Calculated properties

At the r2SCAN+rVV10 shifted to the HSE06 gap level, Li2YInBr6 (R3) shows a refractive index at 589 nm (across c) of 2.05 and a refractive index at 589 nm (along c) of 2.03.